According to SevenNet-0 (machine-learned potential), YZrSb in #129 has a bulk modulus of 80 GPa.